{"compound": "Al3Ru2Ni", "space_group": "No. 65", "method": "DFT (r2SCAN)", "magnetic moment [Bohr magnetons per atom]": 0.0}
{"compound": "Be2Rh3Er", "space_group": "No. 74", "method": "DFT-PBEsol", "density [g/cm3]": 10.00, "density of states at the Fermi energy [per eV per atom]": 0.55}
{"compound": "Nb2B3", "space_group": "Cmcm", "system": "(010) surface", "method": "DFT (r2SCAN)", "vacuum work function [eV]": 4.0}
{"compound": "Ac2Ti3O9", "space_group": "P-3m1", "system": "ion: Cu, by: interstitial, directions: 1", "method": "r2SCAN (on a learned potential's structures, which DFT didn't relax again where its forces were small, with any size correction from that potential's own relaxations)", "interstitial Cu migration barrier along the lowest-energy path [eV]": 4.04}
{"compound": "Zn2AuCuRh2Ge", "space_group": "No. 44", "method": "DFT (r2SCAN)", "heat of formation [eV atom⁻¹]": -0.3}
{"compound": "Mo2ThO8", "space_group": "No. 126", "method": "hybrid DFT (HSE06)", "theoretical smallest direct gap [eV]": 5.24, "theoretical fundamental gap including spin–orbit effects [eV]": 5.22}
{"compound": "K3AsO3", "space_group": "No. 198", "method": "hybrid DFT (HSE06)", "theoretical electronic band gap [eV]": 4.9}
{"compound": "LaAc3O4Te2", "space_group": "C2/m", "method": "hybrid DFT (HSE06)", "heat of formation [eV atom⁻¹]": -3.1}